gas-phase addition reaction of RuO4 with Si2H6 giving RuO2(SiH3O)2 by ωB97X-D3(BJ) → Hirshfeld charge on the Ru in the product 0.93 e, Hirshfeld charge on the less positive Si at the reaction site in the product 0.36 e, Hirshfeld charge on the more positive Si at the reaction site in the product 0.39 e